DFT results

tantalum iron silicide Ta4Fe7Si6 in Im-3m
functional: r2SCAN
average Bader volume per Ta atom: 13.1 Å3
average Bader volume per Fe atom: 11.6 Å3
average Bader volume per Si atom: 13.7 Å3

K3YbS3O12 in Cc
functional: HSE06
calculated smallest valence-to-conduction band separation at the same k-point: 4.37 eV

C8H24AsGaSi2 in P-1
functional: r2SCAN+rVV10
average Bader volume per Ga atom: 14.9 Å3
average Bader volume per Si atom: 5.8 Å3
average Bader volume per C atom: 14.2 Å3
average Bader volume per As atom: 32.5 Å3
average Bader volume per H atom: 7.3 Å3

Pt-Ag-Au compound PtAgAu6 in P4/mmm
functional: r2SCAN
modulus of rigidity: 27.3 GPa
elastic modulus: 77.3 GPa
lateral contraction ratio ν: 0.42
ρ: 18 g/cm3
bulk modulus under hydrostatic loading: 159 GPa
elastic anisotropy index Aᵁ: 0.98

FeCo3 in Imma
functional: r2SCAN
E_form: -0.11 eV per atom

Sc-Mg-Ir compound Sc8MgIr2 in C2/m
functional: r2SCAN
Drude plasma frequency: 1.49 eV
r.m.s. Fermi speed: 1.51 ×10⁵ m/s
resistivity–mean free path product (ρλ): 36.8 ×10⁻¹⁶ Ω m²
min. plasma freq.: 1.16 eV
highest plasma frequency ωp in any direction: 1.72 eV
ρ0λ along the best axis: 27.9 ×10⁻¹⁶ Ω m²

CH8N3O3P in P21
functional: r2SCAN with spin–orbit coupling
spin splitting ΔEVB: 0.00 meV
SOC-induced conduction-band spin splitting: 0.00 meV

ZrIrPdGa in I-4m2
functional: r2SCAN
density of states at the Fermi energy: 0.18 per eV per atom

CeCr3(BO3)4 in R32
functional: r2SCAN+U
magnetisation μ0M: 0.59 T

RaY2NiO5 in Immm
functional: r2SCAN+U
net magnetization: 0.00 Bohr magnetons per atom

Ba-Sr-Ca compound BaSr2Ca4 in P3m1
functional: r2SCAN
Vzz(Ba): -8.17 ×10²¹ V/m²
EFG asymmetry parameter η at the Ba site: 0.00
magnitude of CQ(Ba): 46.6 MHz
highest zero-field quadrupole resonance frequency of the Ba nuclei: 23.3 MHz

InW4Se8 in F-43m
functional: r2SCAN
DOS effective mass md* of the conduction band: 3.5 m_0
effective conduction band density of states (300 K): 1.6e+20 per cm³
energy distance to the next-lowest conduction band with the same spin orientation: 0.72 eV
energy separation to the opposite-spin conduction band minimum: 0.75 eV
hole effective mass: 9.3 m_0
m*_DOS,h: 8.0 m_0

Cs2Ni(SO4)2·6H2O in P21/c
functional: HSE06
calculated band gap: 6.36 eV

Pt2AgIn4 in R-3m
functional: r2SCAN
modulus of rigidity: 19.8 GPa
elastic modulus: 55.0 GPa
lateral contraction ratio ν: 0.39
ρ: 10.3 g/cm3
bulk modulus under hydrostatic loading: 82.2 GPa
elastic anisotropy index Aᵁ: 0.81

barium lanthanum zinc sulfide BaLa2ZnS5 in I4/mcm
functional: r2SCAN shifted to the HSE06 gap
calculated excess of the optical onset over the energy gap: 0.82 eV
direct absorption edge (α = 10 μm⁻¹): 3.58 eV
coefficient of direct absorption for 589 nm light: 0.00 per μm
ideal solar cell efficiency for a 0.5 μm thick absorber with direct absorption only: 4.6 %

potassium neptunium hafnium sulfide K3Np2HfS6 in C2/m
functional: r2SCAN+rVV10
density of states at the Fermi energy: 0.34 per eV per atom